CsNaS$_2$Zn (space group C2/c, #15) by DFT (PBEsol) → formation energy -1.0 eV per atom
Br$_5$ClRb$_2$Sn (space group I4mm, #107) by HSE06 hybrid DFT → formation energy -1.4 eV per atom
As$_2$CoP$_2$Rh (space group Pc, #7) by optPBE-vdW (remark: doubtful: it includes the strain energy of another functional's geometry) → formation energy -0.4 eV per atom
BiIn$_2$Sb (space group I$\bar{4}$2d, #122) by r2SCAN meta-GGA → formation energy -0.2 eV per atom
CaSb (space group P63/mmc) by DFT-LDA → formation energy -1.0 eV per atom
Al$_2$Au$_2$Zr (space group P4/nmm, #129) by PET-OMat-S (machine-learned potential) → formation energy -0.5 eV per atom
IrPtRaSe$_6$ (space group P312, #149) by DFT (PBEsol) → formation energy -0.4 eV per atom
Al$_2$Ti$_3$W$_3$ (space group R32, #155) by r2SCAN meta-GGA → formation energy -0.2 eV per atom
MgCdSe2 (space group I-42d) by r2SCAN meta-GGA → formation energy -1.1 eV per atom
CrOs$_4$RuV$_6$ (space group Imm2, #44) by r²SCAN+rVV10 → formation energy -0.3 eV per atom
O$_6$Rh$_2$Sr (space group P$\bar{3}$1m, #162) by HSE06 hybrid DFT (remark: doubtful: it includes the strain energy of another functional's geometry) → formation energy -1.1 eV per atom
Zr4N4BrClI2 (space group Fmm2) by MACE-MPA-0+D3(BJ) (machine-learned potential) → formation energy -1.7 eV per atom
AgCdNaSe$_2$ (space group P3m1, #156) by rMS-RPBEl (remark: doubtful: it includes the strain energy of another functional's geometry) → formation energy -0.6 eV per atom
Ca$_3$Rh (space group Pnma, #62) by DFT (PBEsol) → formation energy -0.3 eV per atom
BrClCsF (space group P6$_3$mc, #186) by r²SCAN+D4 (remark: doubtful: it includes the strain energy of another functional's geometry) → formation energy -1.6 eV per atom
Be$_2$SeTe (space group I$\bar{4}$2d, #122) by HSE06 hybrid DFT (remark: doubtful: it includes the strain energy of another functional's geometry) → formation energy -0.7 eV per atom
C$_4$Hf$_2$NbW (space group C2/m, #12) by MACE-MPA-0 (machine-learned potential) → formation energy -0.7 eV per atom
Se$_{12}$Ti$_3$Zr (space group Cm, #8) by MACE-MPA-0 (machine-learned potential) (remark: doubtful: it includes the strain energy of another functional's geometry) → formation energy -0.9 eV per atom
GeMn$_6$V$_5$ (space group Cmmm, #65) by r²SCAN+rVV10 (remark: doubtful: it includes the strain energy of another functional's geometry) → formation energy -0.3 eV per atom
Ag$_2$HgI$_2$S (space group Cmc2$_1$, #36) by r2SCAN meta-GGA → formation energy -0.4 eV per atom
Mg$_3$Pt$_2$Zr (space group Pmc2$_1$, #26) by DFT (PBEsol) → formation energy -0.7 eV per atom
CsRb$_3$Sb$_4$Sr$_4$ (space group I4mm, #107) by DFT (PBEsol) → formation energy -0.8 eV per atom
Mg$_3$PtRu$_2$Sn$_3$ (space group P$\bar{6}$2m, #189) by HSE06 hybrid DFT (remark: doubtful: it includes the strain energy of another functional's geometry) → formation energy -0.4 eV per atom
HfSSe$_3$Te$_2$Zr$_2$ (space group Cm, #8) by PET-OMat-S (machine-learned potential) (remark: doubtful: it includes the strain energy of another functional's geometry) → formation energy -1.2 eV per atom
AsB$_3$N$_2$ (space group R32, #155) by PET-OMat-S+D3(BJ) (machine-learned potential) → formation energy -0.5 eV per atom
Mo$_4$S$_3$Te$_5$ (space group Cm, #8) by rev-vdW-DF2 → formation energy -0.5 eV per atom
GaInPd$_2$ (space group P6$_3$/mmc, #194) by optPBE-vdW (remark: doubtful: it includes the strain energy of another functional's geometry) → formation energy -0.5 eV per atom
Au$_2$Bi$_2$Ge (space group P$\bar{1}$, #2) by MACE-MPA-0 (machine-learned potential) → formation energy 0.0 eV per atom
HfNbTi2C4 (space group Cm) by r2SCAN meta-GGA → formation energy -1.0 eV per atom
Mn$_6$Nb$_3$TaTi$_2$ (space group I4mm, #107) by GAM (remark: doubtful: it includes the strain energy of another functional's geometry) → formation energy 0.1 eV per atom
AgInSeTe (space group Cc, #9) by PET-MAD-S 1.6 (machine-learned potential) → formation energy -0.4 eV per atom
AlGe$_2$Ni$_2$Si (space group P1, #1) by SevenNet-l3i5 (machine-learned potential) → formation energy -0.3 eV per atom